DFT results

Task: estimate the DFT-LDA result for the (11-20) surface plane of EuGe2-type barium disilicide (8.2 Å slab) (remark: doubtful: it includes the strain energy of another functional's geometry).
Answer: surface energy γ 0.8 J m-2

Task: estimate the MACE-MPA-0 (machine-learned potential) result for NaLiTaNbO6 (R3, #146).
Answer: Hill-averaged shear modulus G_H 34.23 GPa, Young's modulus E in the Hill approximation 87.48 GPa, single-crystal elastic constant C11 188.6 GPa, single-crystal elastic constant C12 81.40 GPa, single-crystal elastic constant C13 17.35 GPa and single-crystal elastic constant C33 73.35 GPa

Q: What does GGA-PBEsol give for SnGeO4 (Cmmm, #65)?
A: The theoretical VBM–CBM gap is 0.9 eV.

Q: What does DFT-LDA give for a sheet of CoC2N2S2 (C2/m, #12) (2 layers thick)?
A: The cleaving energy is 0.2 J m-2.

Q: What does GGA-PBE give for intermetallic CoAgAl2 (P4mm, #99)?
A: The average DOS within approximately ±0.2 eV of the Fermi level is 0.424 states/eV per atom, the average band velocity magnitude at E_F is 4.737 10⁵ m/s, the spin polarization near the Fermi level is -10.46 % and the maximum atom-resolved spin moment is 0.797 μ_B.

Task: estimate the PBE+D3(BJ) result for intermetallic LiZn (Pm-3m, #221).
Answer: average DOS within approximately ±0.2 eV of the Fermi level 0.304 states/eV per atom and average band velocity magnitude at E_F 10.51 10⁵ m/s

Task: estimate the MACE-MPA-0+D3(BJ) (machine-learned potential) result for a neutral S antisite on the Se site (S_{Se}) (site 1 of 4) in Hf3TiS4Se4 (P3m1, #156) (relative to the pure elements, supercell of 48 atoms).
Answer: defect formation energy -0.5 eV

Q: What does r²SCAN give for the (11-20) surface of MnCo (P-6m2) (8.5 Å film) (remark: doubtful)?
A: The theoretical VBM–CBM gap is 0.0 eV.

Q: What does GGA-PBE give for the (100) surface of Ti2SiGe (C2/m) (8.9 Å film)?
A: The average nearest-neighbour interatomic distance is 2.629 Å, the vertical distance between the film's topmost and bottommost nuclei is 6.835 Å and the separation of the closest pair of atoms is 2.613 Å.

Task: estimate the GGA-PBE result for a (110) film of nickel monoaluminide (thickness ≈ 12 Å, Cu substituted for the outermost Al).
Answer: work function φ 4.8 eV

Task: estimate the GGA-PBEsol result for the (100) surface plane of Si3C2Ge (C2, #5) (9.9 Å slab).
Answer: electron affinity 4.7 eV

Task: estimate the GGA-PBEsol result for the (111) surface plane of L12 trinickel silicide (10.1 Å slab) (remark: doubtful: it includes the strain energy of another functional's geometry).
Answer: surface energy γ 2.3 J m-2

Task: estimate the GGA-PBE result for the (11-20) surface plane of Al2CS (R3m, #160) (3.5 Å slab).
Answer: electron affinity 3.0 eV

Task: estimate the RPBE result for the (110) surface plane of HfZrCN (P4/mmm, #123) (9.2 Å slab).
Answer: average DOS within approximately ±0.2 eV of the Fermi level 0.200 states/eV per atom

Task: estimate the WC result for the (010) surface plane of iron cobalt boride (FeCoB) (Ima2, #46) (5.0 Å slab).
Answer: net spin moment 1.0 μB/atom

Task: estimate the GGA-PBE result for the (100) surface plane of tantalum niobium nitride (TaNbN2) (Amm2, #38) (13.3 Å slab).
Answer: average nearest-neighbour interatomic distance 2.179 Å, vertical distance between the film's topmost and bottommost nuclei 11.65 Å and separation of the closest pair of atoms 2.035 Å